Calculated properties

With TASK on r²SCAN geometries, we obtain for Be-substituted GaN (P63mc, Ga-site dopant fraction 2.78%, dopant concentration 1.2×10²¹ cm⁻³) (without spin-orbit coupling, periodic arrangement of neutral dopant atoms, undoped bulk r2SCAN cell dimensions) (remark: not checked against measurements) an EF depth below EV (undoped host in the RBA, same hole density p) of 0.164 eV and a N(EF) of the undoped host with rigid bands at the same hole concentration of 1.2e+22 per eV per cm³.
With r2SCAN, we obtain for SiGe:In (F-43m, N_In = 2.2×10²⁰ cm⁻³, 0.926% of Si sites) (chemically ordered alloy, periodic neutral impurities, r2SCAN lattice of the undoped host, spin-orbit coupling neglected) (remark: not checked against measurements) an EV − EF (undoped host with the same number of holes in jellium) of 0.137 eV.
Calculations on crystalline InP (F-43m) containing 6.25 Be_In impurities per hundred In sites (1.2×10²¹ cm⁻³) (periodic impurity array (q = 0), undoped r2SCAN+rVV10 latt. params., w/o SOC) with HSE06 on r²SCAN geometries (remark: not checked against measurements) yield a hole Fermi energy measured down from the top of the valence band of 0.279 eV and a height of the conduction-band minimum (CBM) above the Fermi energy of 1.655 eV.
With TASK on r²SCAN geometries, we obtain for InAs:Ge (F-43m, N_Ge = 2.8×10²⁰ cm⁻³, 1.56% of As sites) (periodic impurity array (q = 0), undoped r2SCAN+rVV10 latt. params., w/o SOC) (remark: not checked against measurements) an EF depth below EV (undoped host in the RBA, same hole density p) of 0.119 eV and a N(EF) of the undoped host with rigid bands at the same hole concentration of 3.6e+21 per eV per cm³.
With LAK on r²SCAN geometries, we obtain for heavily doped Ge (Fd-3m) with In substituting for 0.781% of the host atoms (3.4×10²⁰ cm⁻³) (periodic dopants in charge state q = 0, undoped lattice parameters from r2SCAN, w/o SOC, CB edge taken as Ec(L)) (remark: not checked against measurements) an EV − EF (undoped host with the same number of holes in jellium) of 0.208 eV.
With HSE06 on r²SCAN geometries, we obtain for heavily doped Ge (Fd-3m) with Al substituting for 1.56% of the host atoms (6.8×10²⁰ cm⁻³) (periodic dopants in charge state q = 0, undoped lattice parameters from r2SCAN, w/o SOC, CB edge taken as Ec(L)) (remark: not checked against measurements) an EF depth below EV (undoped host in the RBA, same hole density p) of 0.322 eV and a N(EF) of the undoped host with rigid bands at the same hole concentration of 3.4e+21 per eV per cm³.
With LAK on r²SCAN geometries, we obtain for GaAs (F-43m) with Mg on 1.56% of the Ga sites (3.4×10²⁰ cm⁻³) (periodic array of neutral dopants, at the undoped r2SCAN lattice, no spin-orbit coupling) (remark: not checked against measurements) an EF depth below EV (undoped host in the RBA, same hole density p) of 0.141 eV and a N(EF) of the undoped host with rigid bands at the same hole concentration of 3.7e+21 per eV per cm³.
With r2SCAN, we obtain for 3C-SiC (F-43m) with Ga on 0.926% of the Si sites (4.5×10²⁰ cm⁻³) (periodic array of neutral dopants, at the undoped r2SCAN lattice, no spin-orbit coupling) (remark: not checked against measurements) an EV − EF (undoped host with the same number of holes in jellium) of 0.066 eV.
Calculations on heavily doped Si (Fd-3m) with Al substituting for 0.463% of the host atoms (2.3×10²⁰ cm⁻³) (without spin-orbit coupling, periodic arrangement of neutral dopant atoms, undoped bulk r2SCAN cell dimensions) with LAK on r²SCAN geometries (remark: not checked against measurements) yield a hole Fermi energy measured down from the top of the valence band of 0.107 eV and a height of the conduction-band minimum (CBM) above the Fermi energy of 1.205 eV.
With TASK on r²SCAN geometries, we obtain for SiGe:In (F-43m, N_In = 3.7×10²⁰ cm⁻³, 1.56% of Ge sites) (chemically ordered alloy, periodic neutral impurities, r2SCAN lattice of the undoped host, spin-orbit coupling neglected) (remark: not checked against measurements) a hole Fermi energy measured down from the top of the valence band of 0.204 eV and a height of the conduction-band minimum (CBM) above the Fermi energy of 1.220 eV.
Calculations on N-substituted 2H-WS2 (P63/mmc, 1.56% of S replaced, N_N = 5.7×10²⁰ cm⁻³) (layered bulk crystal, periodic neutral dopants, pristine r2SCAN+rVV10 cell, no SOC) with LAK on r²SCAN+rVV10 geometries (remark: not checked against measurements) yield a hole Fermi energy measured down from the top of the valence band of 0.276 eV and a height of the conduction-band minimum (CBM) above the Fermi energy of 1.377 eV.
Calculations on boron-doped Si3Ge (P-4m2) with [B_Ge] = 1.5×10²¹ cm⁻³ (12.5% of that sublattice) (chemically ordered alloy, periodic neutral impurities, r2SCAN lattice of the undoped host, spin-orbit coupling neglected) with LAK on r²SCAN geometries (remark: not checked against measurements) yield a hole Fermi energy measured down from the top of the valence band of 0.408 eV and a height of the conduction-band minimum (CBM) above the Fermi energy of 1.343 eV.
With TASK on r²SCAN+rVV10 geometries, we obtain for 2H-MoSe2 (P63/mmc) with Nb on 2% of the Mo sites (3.2×10²⁰ cm⁻³) (bulk layered crystal, periodic array of neutral dopants, at the undoped r2SCAN+rVV10 lattice, no spin-orbit coupling) (remark: not checked against measurements) a hole Fermi energy measured down from the top of the valence band of 0.168 eV and a height of the conduction-band minimum (CBM) above the Fermi energy of 1.364 eV.
Calculations on V-substituted 2H-WS2 (P63/mmc, 4.17% of W replaced, N_V = 7.7×10²⁰ cm⁻³) (layered bulk crystal, periodic neutral dopants, pristine r2SCAN+rVV10 cell, no SOC) with r²SCAN on r²SCAN+rVV10 geometries (remark: not checked against measurements) yield an EV − EF (undoped host with the same number of holes in jellium) of 0.423 eV.
Calculations on Ge (Fd-3m) with Al on 1.85% of the Ge sites (8.1×10²⁰ cm⁻³) (periodic array of neutral dopants, at the undoped r2SCAN lattice, no spin-orbit coupling, conduction band edge taken at L) with LAK on r²SCAN geometries (remark: not checked against measurements) yield an EV − EF (undoped host with the same number of holes in jellium) of 0.357 eV.
Calculations on GaAs:Si (F-43m, N_Si = 8.1×10²⁰ cm⁻³, 3.7% of As sites) (without spin-orbit coupling, periodic arrangement of neutral dopant atoms, undoped bulk r2SCAN cell dimensions) with HSE06 on r²SCAN geometries (remark: not checked against measurements) yield a hole Fermi energy measured down from the top of the valence band of 0.263 eV and a height of the conduction-band minimum (CBM) above the Fermi energy of 1.511 eV.